DFT results

formula; case; functional; remark; lower bound on log10(r_uptake on Mo(110) / r_uptake on SiO2) at 400 °C; lower bound on log10(r_uptake on Mo(110) / r_uptake on SiO2) at 550 °C; upper bound on log10 of the uptake-rate ratio, Mo(110) to SiO2, at 400 °C; upper bound on log10 of the uptake-rate ratio, Mo(110) to SiO2, at 550 °C
bare molybdenum(110) versus amorphous SiO2, OH coverage 4.1 nm⁻²; "initial uptake of MoCl5 after the inhibitor aniline (100 Pa; a full layer wherever it stays), precursor pressure at the surface 10 Pa"; transition-state theory on r²SCAN+rVV10 (no better than guessing on published processes); "this method missed its lab check on sticking probabilities; first steps on ideal surfaces, not a film's selectivity; one patch of a glass that a learned potential made; the limits are for a further step that takes 1 s or no time; the slab has a lower form; this approach missed its lab check on selectivity; uptake on SiO2 may be too low"; 0.0; -0.1; 1.8; 2.2